DFT results

Compound	Space group	Case	Functional	Remark	Result
AgCu$_9$	Cmmm, #65	-	PBEsol	-	near-Fermi-level density of states (DOS, window half-width ≈ 0.4 eV) 0.284 states/eV per atom
V$_6$Ge$_2$P	P31m, #157	neutral vacant vanadium site (13-fold site), calculated in a cell of 27 atoms	PBEsol	-	near-Fermi-level density of states (DOS, window half-width ≈ 0.4 eV) 0.915 states/eV per atom
HfTa$_3$V$_8$	P3m1, #156	neutral Ta on the vanadium site (site 3 of 4), calculated in a cell of 36 atoms	PBEsol	-	near-Fermi-level density of states (DOS, window half-width ≈ 0.4 eV) 1.113 states/eV per atom
Pd$_3$TlH	Pm-3m, #221	neutral vacant H site, calculated in a cell of 40 atoms	vdW-DF-C09	-	near-Fermi-level density of states (DOS, window half-width ≈ 0.4 eV) 0.292 states/eV per atom
Y$_2$Cu$_3$Zn$_4$Al	P-4m2, #115	-	r2SCAN	-	near-Fermi-level density of states (DOS, window half-width ≈ 0.4 eV) 0.512 states/eV per atom
Sc5SeS4	R-3m	Cl substituting for Se, 1 in 4	r²SCAN+SOC	-	near-Fermi-level density of states (DOS, window half-width ≈ 0.4 eV) 0.533 states/eV per atom
AuNiBi$_2$	P-3m1, #164	neutral Au on the Ni site, calculated in a cell of 36 atoms	LDA	doubtful	near-Fermi-level density of states (DOS, window half-width ≈ 0.4 eV) 0.475 states/eV per atom
VW$_3$Se$_8$	Pmm2, #25	neutral vacant W site (site 1 of 3), calculated in a cell of 24 atoms	rev-vdW-DF2	-	near-Fermi-level density of states (DOS, window half-width ≈ 0.4 eV) 0.382 states/eV per atom
TiTaNb3	P-1	neutral Ti-on-Nb antisite (next to 4 Nb, 2 Ta and 2 Ti), 30-atom cell	r2SCAN	-	near-Fermi-level density of states (DOS, window half-width ≈ 0.4 eV) 1.373 states/eV per atom
Ni2CuSn	Pmmm	-	r2SCAN	-	near-Fermi-level density of states (DOS, window half-width ≈ 0.4 eV) 0.549 states/eV per atom
Sr$_2$MgCu$_3$As$_4$	P-4m2, #115	-	r2SCAN	-	near-Fermi-level density of states (DOS, window half-width ≈ 0.4 eV) 0.151 states/eV per atom
CaMgYZn	F-43m	Cu substituting for Zn, 1 in 8	HSE06	-	near-Fermi-level density of states (DOS, window half-width ≈ 0.4 eV) 0.578 states/eV per atom
SrYPd$_2$	Pm, #6	-	optB88-vdW	-	near-Fermi-level density of states (DOS, window half-width ≈ 0.4 eV) 0.541 states/eV per atom
Nb$_{12}$MoAl$_3$	Pmmm, #47	neutral vacant Nb site (site 1 of 5), calculated in a cell of 32 atoms	PBEsol	-	near-Fermi-level density of states (DOS, window half-width ≈ 0.4 eV) 1.045 states/eV per atom
MgTi2O4	Fd-3m	Ni substituting for Ti, 12.5% Ni	HSE06	-	near-Fermi-level density of states (DOS, window half-width ≈ 0.4 eV) 0.006 states/eV per atom; M$_{tot}$ per cell 4 μ_B; largest on-site spin moment 1.731 μ_B
La$_2$Pd$_4$Ge$_3$As	P4mm, #99	neutral vacant Ge site (site 3 of 3), calculated in a cell of 30 atoms	HSE06	-	near-Fermi-level density of states (DOS, window half-width ≈ 0.4 eV) 0.428 states/eV per atom
Pd$_4$In$_3$	R-3, #148	substitutional Sn on the In site, 1 out of 12	PBEsol	-	near-Fermi-level density of states (DOS, window half-width ≈ 0.4 eV) 0.352 states/eV per atom
Mo$_7$Ag	P4/mmm, #123	neutral vacant Mo site (site 1 of 3), calculated in a cell of 32 atoms	r2SCAN	-	near-Fermi-level density of states (DOS, window half-width ≈ 0.4 eV) 0.789 states/eV per atom
SrLa5Au6	C2/m	-	HSE06	-	near-Fermi-level density of states (DOS, window half-width ≈ 0.4 eV) 0.621 states/eV per atom
omega-phase Ti	-	substitutional Bi atom (11-fold site), 1 out of 36	r²SCAN+rVV10	-	near-Fermi-level density of states (DOS, window half-width ≈ 0.4 eV) 1.058 states/eV per atom
SrMg$_2$InSn	I4mm, #107	substitutional La on the Sr site, 1 out of 9	AM05	-	near-Fermi-level density of states (DOS, window half-width ≈ 0.4 eV) 0.326 states/eV per atom
RuSb(010) surface	Pnma, #62	9.5 Å slab	r2SCAN	-	near-Fermi-level density of states (DOS, window half-width ≈ 0.4 eV) 0.933 states/eV per atom
SrPt2In2	P-1	Al substituting for In (4-fold site), 1 in 12	HSE06	-	near-Fermi-level density of states (DOS, window half-width ≈ 0.4 eV) 0.398 states/eV per atom
Y3O	P6322	neutral Y vacancy, 24-atom cell	HISS	-	near-Fermi-level density of states (DOS, window half-width ≈ 0.4 eV) 0.855 states/eV per atom
Hf$_5$Al	P-62m, #189	-	HSE06	-	near-Fermi-level density of states (DOS, window half-width ≈ 0.4 eV) 0.484 states/eV per atom
Sn$_5$Ge$_7$	P3, #143	-	LDA	-	near-Fermi-level density of states (DOS, window half-width ≈ 0.4 eV) 0.127 states/eV per atom
Zr$_5$Rh$_2$Pt	Fmmm, #69	substitutional Ag on the Rh site, 1 out of 8	r2SCAN	-	near-Fermi-level density of states (DOS, window half-width ≈ 0.4 eV) 1.020 states/eV per atom
IrPt2Ni3Al6	P4mm	neutral Ir-on-Ni antisite (next to 8 Al), 48-atom cell	PBEsol	-	near-Fermi-level density of states (DOS, window half-width ≈ 0.4 eV) 0.379 states/eV per atom
Pd9Cu2Zn	P4/mmm	Cd substituting for Zn, 1 in 4	rMS-RPBEl	-	near-Fermi-level density of states (DOS, window half-width ≈ 0.4 eV) 0.892 states/eV per atom
PdPtSn	P-62m, #189	substitutional Al on the Sn site (next to 6 Pd and 3 Pt), 1 out of 9	HSE06	-	near-Fermi-level density of states (DOS, window half-width ≈ 0.4 eV) 0.208 states/eV per atom
Ru$_2$RhCo$_2$Al$_5$	P1, #1	substitutional Ni on the Co site (14-fold site), 1 out of 6	r²SCAN+rVV10	-	near-Fermi-level density of states (DOS, window half-width ≈ 0.4 eV) 0.358 states/eV per atom
Y$_2$ScGa$_9$	P4/mmm, #123	substitutional Lu on the Y site, 1 out of 4	HSEsol	-	near-Fermi-level density of states (DOS, window half-width ≈ 0.4 eV) 0.314 states/eV per atom